First-principles data

rVV10 gives SSbSe$_2$Zn [P-1] a bulk modulus B$_0$ of 32 GPa. MACE-MPA-0 (machine-learned potential) predicts that Hf$_2$N$_4$TaZr [P3m1] has a bulk modulus B$_0$ of 282 GPa. r2SCAN gives Al$_2$CoLaPt$_2$ [Cccm] a bulk modulus B$_0$ of 149 GPa. PBEsol gives GaBiTeSe [Cm] a bulk modulus B$_0$ of 37 GPa. PBEsol predicts that PdSi$_2$Zr$_6$ [P-62m] has a bulk modulus B$_0$ of 131 GPa. PBEsol predicts that InGa2AlSb3As [Amm2] has a bulk modulus B$_0$ of 52 GPa. BEEF-vdW predicts that Pd5Ni [P4/mmm] has a bulk modulus B$_0$ of 147 GPa. SevenNet-0 (machine-learned potential) gives AuCa$_2$ [I4/mmm] a bulk modulus B$_0$ of 28 GPa. rVV10 gives Cu3Ga3S3Te2Se [P31m] a bulk modulus B$_0$ of 31 GPa. PBEsol predicts that Al$_3$As$_6$Ga$_2$Tl [P3m1] has a bulk modulus B$_0$ of 65 GPa. r2SCAN gives ordered In$_{0.25}$Ga$_{0.25}$Al$_{0.5}$N [Amm2] a bulk modulus B$_0$ of 186 GPa. SevenNet-l3i5 (machine-learned potential) predicts that BaPdBi2O6 [R3] has a bulk modulus B$_0$ of 65 GPa. PBEsol gives B5PAs2Sb2 [Imm2] a bulk modulus B$_0$ of 129 GPa. MACE-MPA-0 (machine-learned potential) predicts that ordered Ta$_{2.5}$Nb$_{1.5}$Pt [Amm2] has a bulk modulus B$_0$ of 199 GPa. rVV10 predicts that Mg$_4$OTe$_3$ [P-43m] has a bulk modulus B$_0$ of 46 GPa. PET-OMat-S (machine-learned potential) gives Au$_4$MgY [F-43m] a bulk modulus B$_0$ of 100 GPa. HSE06 predicts that Rh$_2$SnY [I4/mmm] has a bulk modulus B$_0$ of 151 GPa. PET-OMAD-S (machine-learned potential) gives ordered Sr$_{0.5}$Ca$_{0.5}$HgSn [P3m1] a bulk modulus B$_0$ of 45 GPa. PBEsol predicts that LaY4Cu [P4/mmm] has a bulk modulus B$_0$ of 45 GPa. r2SCAN gives Ni2Ir [P-6m2] (remark: doubtful) a bulk modulus B$_0$ of 257 GPa. EAM (force field) predicts that Ta3Mo5 [P-4m2] has a bulk modulus B$_0$ of 244 GPa. Stillinger-Weber (force field) gives Cd2Hg3Zn3S8 [P3m1] a bulk modulus B$_0$ of 80 GPa. PET-MAD-S 1.6 (machine-learned potential) predicts that ordered Na$_{0.5}$Rb$_{0.5}$TaS$_2$ [P-3m1] has a bulk modulus B$_0$ of 76 GPa. HSE06 gives ordered Cs$_{1.5}$Rb$_{0.5}$AuP [Pm] a bulk modulus B$_0$ of 18 GPa.